DFT results

bare m-HfO2(-111) surface, surface Hf atom (bonded to 6 O, and to C of the adsorbate; 1.4 Å below the adsorbate-free surface's top heavy atom) beside intact adsorbed Pt(MeCp)Me3, coverage 0.76 per nm²; PBEsol ΔSCF on r²SCAN+rVV10 geometries (remark: its lab check passed, but had no case like this; its calibration, in a metal, may not carry over; less sure for a transition metal in a compound); BE(Hf 4f7/2) relative to E_vac of the surface prior to adsorption (single-line experimental calibration): 21.30 eV